First-principles data

Within VASP (PBE+U), the NiO/MgO/NiO/Ag(100) heterostructure (ε = +0.7%) is found to have an electron work function of 3.57 eV, an ordering energy of 66.0 meV and an ideal work of adhesion of 0.487 J/m^2.